First-principles data

crystal & symmetry & case & method & remark & result \\
\hline
beta-Si3N4 & P63/m & C on Si's site, charge -2, C relaxed off the site, no free-carrier scattering, 1e20 defects/cm³ & r2SCAN + T-matrix and Boltzmann transport & this method missed its lab check on dopants that give free carriers; the defect's scattering is probably a little low; this method makes the pure crystal's conductivity far too high & 300 K lattice thermal conductivity k⊥c 90.4 W m-1 K-1; κph(300 K) along c 161 W m-1 K-1 \\
BN (boron nitride) & F4̄3m, no. 216 & Cl on the N site, charge +1, 1 unpaired electron, no free-carrier scattering, 1e20 defects/cm³ & r2SCAN + T-matrix and Boltzmann transport & this method missed its lab check on dopants that give free carriers; leaves out scattering by the defect's spin or reorientation & LTC at room temperature with the defect modelled solely by its mass difference ΔM 490 W m-1 K-1 \\
sapphire (alumina) & - & Mn on the Al site, charge -1, 5 unpaired electrons, no free-carrier scattering, 1e20 defects/cm³, averaged over directions & HSE06 (partly with r2SCAN force constants) + T-matrix and Boltzmann transport & the same calculation in r2SCAN missed its lab check on dopants that give free carriers; the defect's scattering is probably a little low; leaves out scattering by the defect's spin or reorientation & lattice thermal conductivity κL at room temperature including only the force-constant perturbation of the defect 33.8 W m-1 K-1 \\
corundum-type gallium oxide & - & H on the O site, charge +1, no free-carrier scattering, 1e20 defects/cm³, averaged over directions & r2SCAN + T-matrix and Boltzmann transport & this method missed its lab check on dopants that give free carriers; the defect's scattering is probably a little low & κL (300 K, boundary MFP 20 nm) 5.68 W m-1 K-1; κL (300 K, boundary MFP 100 nm) 8.70 W m-1 K-1; κL (300 K, boundary MFP 1000 nm) 12.8 W m-1 K-1 \\
zinc-blende GeSi & F-43m & interstitial N, ordered model, charge -1, no free-carrier scattering & PBEsol (partly with r2SCAN force constants) + T-matrix and Boltzmann transport & the same calculation in r2SCAN missed its lab check on dopants that give free carriers; from a small supercell, whose images affect the defect strongly; the real, disordered material conducts heat much less well & lattice thermal conductivity (LTC) with 1 × 10^17 defects/cm^3 at room temperature 108 W m-1 K-1; phonon thermal conductivity at room temperature and a defect density of 1 × 10¹⁸ cm⁻³ 103 W m-1 K-1; phononic thermal conductivity at room temperature with 1 × 10¹⁹ defects per cubic centimetre 78.3 W m-1 K-1; lattice heat conductivity for 1 × 10²⁰ defects per cubic centimetre at room temperature 39.2 W m-1 K-1; phononic thermal conductivity at room temperature with 1 × 10²¹ defects per cubic centimetre 14.3 W m-1 K-1 \\
4H-silicon carbide & - & Mo on the C site, 4H polytype, hexagonal (h) C site, neutral, Mo relaxed off the site, like an interstitial beside a vacancy, 1e20 defects/cm³, averaged over directions & HSE06 (partly with r2SCAN force constants) + T-matrix and Boltzmann transport & the same calculation in r2SCAN missed its lab check; from a small supercell, whose images affect the defect strongly & LTC at room temperature with the defect modelled solely by its mass difference ΔM 182 W m-1 K-1; lattice thermal conductivity κL at room temperature including only the force-constant perturbation of the defect 232 W m-1 K-1 \\
zinc-blende indium phosphide & F4̄3m, no. 216 & Au on the In site, neutral, 2 unpaired electrons & PBEsol (partly with r2SCAN force constants) + T-matrix and Boltzmann transport & the same calculation in r2SCAN missed its lab check; leaves out scattering by the defect's spin or reorientation; from a small supercell, whose images affect the defect strongly; sensitive to a small gap between the defect's levels & lattice thermal conductivity (LTC) with 1 × 10^17 defects/cm^3 at room temperature 50.4 W m-1 K-1; phonon thermal conductivity at room temperature and a defect density of 1 × 10¹⁸ cm⁻³ 45.6 W m-1 K-1; phononic thermal conductivity at room temperature with 1 × 10¹⁹ defects per cubic centimetre 30.4 W m-1 K-1; lattice heat conductivity for 1 × 10²⁰ defects per cubic centimetre at room temperature 13.6 W m-1 K-1 \\
ZnInGaO₄ (indium gallium zinc oxide) & R3m, no. 160 & Sc on the Ga site, ordered model, neutral, 1e20 defects/cm³, averaged over directions & HSE06 (partly with r2SCAN force constants) + T-matrix and Boltzmann transport & the same calculation in r2SCAN missed its lab check; the real, disordered material conducts heat much less well & LTC at room temperature with the defect modelled solely by its mass difference ΔM 25.2 W m-1 K-1; lattice thermal conductivity κL at room temperature including only the force-constant perturbation of the defect 24.9 W m-1 K-1 \\
rock-salt magnesium oxide & - & Zr on the Mg site, charge +2, no free-carrier scattering, 1e20 defects/cm³ & HSE06 (partly with r2SCAN force constants) + T-matrix and Boltzmann transport & the same calculation in r2SCAN missed its lab check on dopants that give free carriers & LTC at room temperature with the defect modelled solely by its mass difference ΔM 45.4 W m-1 K-1 \\
c-silicon & - & Li interstitial defect, charge +1, no free-carrier scattering & r2SCAN + T-matrix and Boltzmann transport & this method missed its lab check on dopants that give free carriers & lattice thermal conductivity (LTC) with 1 × 10^17 defects/cm^3 at room temperature 165 W m-1 K-1; phonon thermal conductivity at room temperature and a defect density of 1 × 10¹⁸ cm⁻³ 164 W m-1 K-1; phononic thermal conductivity at room temperature with 1 × 10¹⁹ defects per cubic centimetre 161 W m-1 K-1; lattice heat conductivity for 1 × 10²⁰ defects per cubic centimetre at room temperature 138 W m-1 K-1; phononic thermal conductivity at room temperature with 1 × 10²¹ defects per cubic centimetre 88.4 W m-1 K-1 \\
zinc-blende indium arsenide & - & H interstitial defect, charge +1, no free-carrier scattering, 1e20 defects/cm³ & HSE06 (partly with r2SCAN force constants) + T-matrix and Boltzmann transport & the same calculation in r2SCAN missed its lab check on dopants that give free carriers; the defect's scattering is probably a little low; rough, as an atom is too loosely held to be harmonic & κL (300 K, boundary MFP 20 nm) 2.79 W m-1 K-1; κL (300 K, boundary MFP 100 nm) 5.31 W m-1 K-1; κL (300 K, boundary MFP 1000 nm) 8.99 W m-1 K-1 \\
zinc-blende boron arsenide & - & Ta interstitial defect, charge +1, no free-carrier scattering & HSE06 (partly with r2SCAN force constants) + T-matrix and Boltzmann transport & the same calculation in r2SCAN missed its lab check on dopants that give free carriers; rough, as it's largely extrapolated to long waves; from a small supercell, whose images affect the defect strongly & phononic thermal conductivity at room temperature with 1 × 10²¹ defects per cubic centimetre 18.3 W m-1 K-1 \\
C (carbon) & Fd3̄m, no. 227 & Ti interstitial defect, neutral & r2SCAN + T-matrix and Boltzmann transport & this method missed its lab check & lattice thermal conductivity (LTC) with 1 × 10^17 defects/cm^3 at room temperature 2320 W m-1 K-1; phonon thermal conductivity at room temperature and a defect density of 1 × 10¹⁸ cm⁻³ 2120 W m-1 K-1; phononic thermal conductivity at room temperature with 1 × 10¹⁹ defects per cubic centimetre 1310 W m-1 K-1; lattice heat conductivity for 1 × 10²⁰ defects per cubic centimetre at room temperature 490 W m-1 K-1 \\
wurtzite zinc oxide & - & As on the Zn site, charge +3, no free-carrier scattering, 1e20 defects/cm³, averaged over directions & r2SCAN + T-matrix and Boltzmann transport & this method missed its lab check on dopants that give free carriers & LTC at room temperature with the defect modelled solely by its mass difference ΔM 47.7 W m-1 K-1 \\
wurtzite gallium nitride & - & Al on the Ga site, neutral, 1e20 defects/cm³ & r2SCAN + T-matrix and Boltzmann transport & this method missed its lab check & 300 K lattice thermal conductivity k⊥c 175 W m-1 K-1; κph(300 K) along c 170 W m-1 K-1 \\
w-aluminum nitride & - & P on the Al site, charge -2, P relaxed off the site, no free-carrier scattering, 1e20 defects/cm³ & PBEsol (partly with r2SCAN force constants) + T-matrix and Boltzmann transport & the same calculation in r2SCAN missed its lab check on dopants that give free carriers; the defect's scattering is probably a little low & 300 K lattice thermal conductivity k⊥c 81.3 W m-1 K-1; κph(300 K) along c 89.4 W m-1 K-1 \\
rutile germanium dioxide & - & Sn on the Ge site, neutral, 1e20 defects/cm³, averaged over directions & PBEsol (partly with r2SCAN force constants) + T-matrix and Boltzmann transport & the same calculation in r2SCAN missed its lab check & κL (300 K, boundary MFP 20 nm) 12.7 W m-1 K-1; κL (300 K, boundary MFP 100 nm) 21.9 W m-1 K-1; κL (300 K, boundary MFP 1000 nm) 32.3 W m-1 K-1 \\
zinc-blende aluminum arsenide & - & W on the Al site, charge +1, 2 unpaired electrons, no free-carrier scattering & HSE06 (partly with r2SCAN force constants) + T-matrix and Boltzmann transport & the same calculation in r2SCAN missed its lab check on dopants that give free carriers; the defect's scattering is probably a little low; leaves out scattering by the defect's spin or reorientation & lattice thermal conductivity (LTC) with 1 × 10^17 defects/cm^3 at room temperature 99.4 W m-1 K-1; phonon thermal conductivity at room temperature and a defect density of 1 × 10¹⁸ cm⁻³ 93.9 W m-1 K-1; phononic thermal conductivity at room temperature with 1 × 10¹⁹ defects per cubic centimetre 69.1 W m-1 K-1; lattice heat conductivity for 1 × 10²⁰ defects per cubic centimetre at room temperature 30.0 W m-1 K-1; phononic thermal conductivity at room temperature with 1 × 10²¹ defects per cubic centimetre 9.47 W m-1 K-1 \\
m-hafnium oxide & - & Na on the Hf site, charge -3, no free-carrier scattering, 1e20 defects/cm³, averaged over directions & PBEsol (partly with r2SCAN force constants) + T-matrix and Boltzmann transport & the same calculation in r2SCAN missed its lab check on dopants that give free carriers; the host's anharmonic force constants fit less well than usual & LTC at room temperature with the defect modelled solely by its mass difference ΔM 12.3 W m-1 K-1 \\
rutile tin dioxide & - & Sc on the Sn site, charge -1, no free-carrier scattering, averaged over directions & r2SCAN + T-matrix and Boltzmann transport & this method missed its lab check on dopants that give free carriers; the defect's scattering is probably a little low & lattice thermal conductivity (LTC) with 1 × 10^17 defects/cm^3 at room temperature 47.1 W m-1 K-1; phonon thermal conductivity at room temperature and a defect density of 1 × 10¹⁸ cm⁻³ 47.1 W m-1 K-1; phononic thermal conductivity at room temperature with 1 × 10¹⁹ defects per cubic centimetre 46.5 W m-1 K-1; lattice heat conductivity for 1 × 10²⁰ defects per cubic centimetre at room temperature 42.0 W m-1 K-1; phononic thermal conductivity at room temperature with 1 × 10²¹ defects per cubic centimetre 26.4 W m-1 K-1 \\
monoclinic ZrO2 & P21/c & As on Zr's site, charge -1, no free-carrier scattering, 1e20 defects/cm³, averaged over directions & HSE06 (partly with r2SCAN force constants) + T-matrix and Boltzmann transport & the same calculation in r2SCAN missed its lab check on dopants that give free carriers; the defect's scattering is probably a little low; the host's anharmonic force constants fit less well than usual & lattice thermal conductivity κL at room temperature including only the force-constant perturbation of the defect 9.99 W m-1 K-1 \\